monoclinic La$_2$Cu$_2$O$_5$ in C2/m, no. 12 (at 300 K) was studied in DFT (r2SCAN), where its median free path (heat carriers) equals 30 nm, its median speed (heat carriers) equals 2.8 km/s and its median lifetime (heat carriers) equals 9.4 ps. Within DFT (r2SCAN), monoclinic Li$_2$P$_2$S$_6$ in C2/m, no. 12 is found to have a calculated least direct gap of 2.49 eV. Within DFT (r2SCAN), Sr2Sn3O8 in C2/m (at 300 K) is found to have a lattice thermal conductivity of 9.4 W/(m K), an isotopically pure lattice thermal conductivity of 9.5 W/(m K), a lattice thermal conductivity in 100 nm grains of 5.2 W/(m K), a lattice thermal diffusivity of 4.3 mm²/s, an isochoric heat capacity of 2.18 MJ/(m³ K) and a heat capacity weighted anharmonic linewidth percent of frequency of 1.4. BaCa2SbAs in P4mm was studied in r2SCAN+rVV10 and r2SCAN, where its largest shear thickness coupling k2 equals 9.3 %, its largest clamped film e31f equals 0.56 C/m² and its largest harvesting figure equals 3.1 GPa. Within DFT (r2SCAN), TlSbF6 in R-3m (remark: has imaginary modes) is found to have a most imaginary phonon frequency of -45 cm-1, a highest phonon frequency of 674 cm-1 and a highest longitudinal phonon frequency at gamma of 672 cm-1. Within DFT (r2SCAN), tri-alpha-PbO2-type zinc tantalate is found to have a mean phonon frequency (Zn) of 164 cm-1, a mean phonon frequency (Ta) of 172 cm-1 and a mean phonon frequency (O) of 459 cm-1. Within r2SCAN+U, γ-CoV2O6 in P-1 is found to have a highest phonon frequency of 1014 cm-1, a highest longitudinal phonon frequency at gamma of 1013 cm-1, a mean phonon frequency of 405 cm-1, a Debye temperature of the mean phonon frequency of 778 K, a widest phonon gap of 43 cm-1 and a zero point energy of 75.4 meV/atom. P-type transport in orthorhombic KGaH$_2$ in Cmcm, no. 63 was studied in HSE06 + SOC, where its highest power factor over relaxation time (300 K) equals 61 ×10¹⁰ W/(m K² s), its highest power factor over relaxation time (600 K) equals 86 ×10¹⁰ W/(m K² s) and its highest power factor over relaxation time (900 K) equals 100 ×10¹⁰ W/(m K² s).